Computed values

DFT-PBEsol gives Mg2Pd3Zn (P4/mmm) a density of states within about 0.2 eV of the Fermi energy of 0.276 states/eV per atom, a Hill-averaged shear modulus GH of 48.66 GPa, an E_Hill of 128.7 GPa, a second-order elastic constant C11 of 186.1 GPa, a second-order elastic constant C12 of 74.89 GPa and a second-order elastic constant C13 of 105.5 GPa. LAK gives CaAg5In (I-4m2) a density of states within about 0.2 eV of the Fermi energy of 0.394 states/eV per atom. LAK gives Ga2AlN2P (P3m1) (-2% biaxial strain in the (11-20) plane) a density of states within about 0.2 eV of the Fermi energy of 0.034 states/eV per atom. HSE12 gives MgYAu2Cd2 (P-3m1) (under biaxial strain of +1.5% in the (0001) plane, other dimensions fixed) a density of states within about 0.2 eV of the Fermi energy of 0.375 states/eV per atom, an energy difference ΔE with respect to the unstrained lattice of 6.472 meV atom⁻¹ and an average in-plane stress (tensile positive) of 3.148 GPa. DFT-r2SCAN predicts that TiZr3Ga2 (Fmm2) has a density of states within about 0.2 eV of the Fermi energy of 0.929 states/eV per atom, an intraband plasma frequency ωp (isotropic average) of 3.419 eV and a ρ0λ averaged over transport directions of 14.59 10⁻¹⁶ Ω m². WC gives TaAu (P4/mmm) a density of states within about 0.2 eV of the Fermi energy of 0.705 states/eV per atom and an average Fermi velocity of 6.062 10⁵ m/s. DFT-PBEsol predicts that Ba2Cu3S5 (Cmmm) ((001) in-plane biaxial strain of +1%) has a density of states within about 0.2 eV of the Fermi energy of 0.347 states/eV per atom, an energy difference ΔE with respect to the unstrained lattice of 2.516 meV atom⁻¹ and an average in-plane stress (tensile positive) of 1.758 GPa. DFT-PBEsol gives Ga3AlAs3N (Pmm2) a density of states within about 0.2 eV of the Fermi energy of 0.044 states/eV per atom. DFT-HSE06 gives IrPt3 (Pm-3m) a density of states within about 0.2 eV of the Fermi energy of 0.963 states/eV per atom. DFT-HSE06 predicts that Hf3C2N (P-3m1) (under +1.8% shear between [0001] and [1-100]) has a density of states within about 0.2 eV of the Fermi energy of 0.127 states/eV per atom, an energy difference ΔE with respect to the unstrained lattice of 2.624 meV atom⁻¹ and a shear stress τ of 3.845 GPa. rev-vdW-DF2 predicts that ordered NbW0.5Mo0.5 (Cmm2) has a density of states within about 0.2 eV of the Fermi energy of 0.650 states/eV per atom and an average Fermi velocity of 6.234 10⁵ m/s. DFT-HSE06 predicts that ZrPtPdZn (Imm2) (on the lattice of ZrPtNiZn) has a density of states within about 0.2 eV of the Fermi energy of 0.457 states/eV per atom and an average Fermi velocity of 6.155 10⁵ m/s. rSCAN predicts that rock-salt ZrC (Fm-3m) has a density of states within about 0.2 eV of the Fermi energy of 0.134 states/eV per atom. DFT-HSE06 predicts that Sc4As3S (Cmmm) (-1% biaxial strain in the (001) plane) has a density of states within about 0.2 eV of the Fermi energy of 0.202 states/eV per atom, an energy difference ΔE with respect to the unstrained lattice of 2.536 meV atom⁻¹ and an average in-plane stress (tensile positive) of -2.093 GPa. AM05 predicts that SrReGe (P4/nmm) has a density of states within about 0.2 eV of the Fermi energy of 1.083 states/eV per atom. DFT-HSE06 gives CaIn3 (Fm-3m) (remark: doubtful) a density of states within about 0.2 eV of the Fermi energy of 0.551 states/eV per atom and an average Fermi velocity of 9.619 10⁵ m/s. r²SCAN+SOC gives TiZrW2N4 (Amm2) (on the lattice of TiNbW2N4) a density of states within about 0.2 eV of the Fermi energy of 0.142 states/eV per atom. r²SCAN+D3(BJ) predicts that PdAu2Zn2 (R-3m) (-1.5% biaxial strain in the (0001) plane) has a density of states within about 0.2 eV of the Fermi energy of 0.202 states/eV per atom, an energy difference ΔE with respect to the unstrained lattice of 5.904 meV atom⁻¹ and an average in-plane stress (tensile positive) of -4.073 GPa. BLYP predicts that Al5P3NSb (R3m) has a density of states within about 0.2 eV of the Fermi energy of 0.081 states/eV per atom. DFT-PBEsol gives La2ScAg3 (P4/mmm) (at the lattice parameters of Ca2ScAg3) a density of states within about 0.2 eV of the Fermi energy of 1.030 states/eV per atom, an intraband plasma frequency ωp (isotropic average) of 4.726 eV, a ħω_p,ab of 5.243 eV, an intraband plasma frequency ωp (E ∥ c) of 3.469 eV, a ρ0λ averaged over transport directions of 10.26 10⁻¹⁶ Ω m² and a (ρλ)_ab of 8.729 10⁻¹⁶ Ω m². DFT-PBEsol predicts that LiIn2SbS2 (I-4m2) (on the lattice of LiIn2AsS2) has a density of states within about 0.2 eV of the Fermi energy of 0.096 states/eV per atom. DFT-HSE06 gives Hf2C (P4_2/mnm) a density of states within about 0.2 eV of the Fermi energy of 0.396 states/eV per atom. HISS predicts that Zn3Ag (P-6m2) (at the lattice parameters of Au3Ag) (remark: doubtful) has a density of states within about 0.2 eV of the Fermi energy of 0.265 states/eV per atom and an average Fermi velocity of 9.816 10⁵ m/s. DFT-HSE06 gives VWTiRu (F-43m) a density of states within about 0.2 eV of the Fermi energy of 0.422 states/eV per atom and an average Fermi velocity of 5.905 10⁵ m/s. DFT-PBEsol gives Hg5Cu (P4/mmm) a density of states within about 0.2 eV of the Fermi energy of 0.337 states/eV per atom. DFT (LDA) predicts that YPdAl2 (Cmcm) has a density of states within about 0.2 eV of the Fermi energy of 0.484 states/eV per atom. r²SCAN+SOC predicts that Sr2LaCu (P4mm) has a density of states within about 0.2 eV of the Fermi energy of 1.147 states/eV per atom. r²SCAN-L predicts that MoNi5 (Cmmm) has a density of states within about 0.2 eV of the Fermi energy of 0.916 states/eV per atom. DFT (LDA) predicts that VW2CN2 (C2) has a density of states within about 0.2 eV of the Fermi energy of 0.350 states/eV per atom. r²SCAN+D3(BJ) predicts that ZrPt2S2Se4 (P3m1) (under +3% shear between [11-20] and [1-100]) has a density of states within about 0.2 eV of the Fermi energy of 0.103 states/eV per atom, an energy difference ΔE with respect to the unstrained lattice of 3.486 meV atom⁻¹ and a shear stress τ of 1.730 GPa. rev-vdW-DF2 predicts that PdCu2Al3 (P4/mmm) has a density of states within about 0.2 eV of the Fermi energy of 0.246 states/eV per atom. DFT-PBEsol gives VWAgPt (Pmmm) a density of states within about 0.2 eV of the Fermi energy of 1.006 states/eV per atom, an average Fermi velocity of 3.299 10⁵ m/s, a Hill-averaged shear modulus GH of 95.20 GPa, an E_Hill of 252.7 GPa, an intraband plasma frequency ωp (isotropic average) of 5.185 eV and a ρ0λ averaged over transport directions of 7.598 10⁻¹⁶ Ω m².